Computed values

Crystal & Symmetry & System & Functional & Result \\
\hline
Bi$_5$Sb$_3$ & R3m & under uniaxial strain of +1.6% in the [11-20] direction & r2SCAN & cell volume per atom 35.1 A^3/atom \\
ZnCoPb$_2$O$_4$ & P4/mmm & - & PBEsol & enthalpy of formation -0.87 eV atom⁻¹ \\